Simulation summary

r²SCAN+U+rVV10 run on ferric chloride (Fddd) finished: density = 2.92 g/cm³, energy above competing phases = -73 meV/atom; vs experiment: FeCl3 (R-3): density 2.9 g/cm³ (given as specific gravity)
DFT (r2SCAN) run on Y₃FeCrN₅ (Imm2) finished: density = 5.94 g/cm³, energy above competing phases = 99 meV/atom, cohesive energy = 5.72 eV/atom, states at Fermi level = 0.13 per eV per atom